Simulation summary

With HSE, we obtain for lanthanum at the barium position (La_Ba) in Ba2N2Zn (I4/mmm) (remark: further charges may be stable) a transition level above valence band (+1/0) of 1.26 eV and a transition level below conduction band (+1/0) of 0.01 eV.

Calculations on a neutral Cu vacancy in La3CuSnS7 (P63) (Cu-rich) with r²SCAN yield a unrelaxed formation energy of 1.98 eV.

With r2SCAN+rVV10, we obtain for a randomly mixed alloy of Ca4Bi1.467Sb0.533O (I4/mmm) a formation energy of -1.8 eV/atom.

Calculations on CaSb4V3(011) surface (Fmmm) (Sb termination above Sb) with r²SCAN yield a surface energy of 0.8 J/m2.

With r2SCAN+U, we obtain for CaFeGaO4(110) surface (Cmcm) (half a layer of Ca termination above 2 O) a filled surface states above valence top of 0.15 eV and a tensile surface stress averaged over directions of -0.5 N/m.

With r2SCAN+rVV10, we obtain for the (001) surface of CsAlBr4 (Pnma) (ending in Br over Br and CsBr2, from the bulk band edges) an ionization energy of 7.6 eV.

With r2SCAN+rVV10, we obtain for a random alloy of Ge0.625Pd0.375S (Fm-3m) a volume of 17 Å³/atom.

With r2SCAN+rVV10, we obtain for a randomly mixed alloy of Sn0.125Cd0.875Se (P63mc) (remark: The cell didn't keep the structure that is given, since its atoms moved up to 0.9 Å from their sites, so its values are those of a distorted form) a mean lengths of the given structures bonds (Cd–Se) of 2.65 Å and a mean lengths of the given structures bonds (Sn–Se) of 2.84 Å.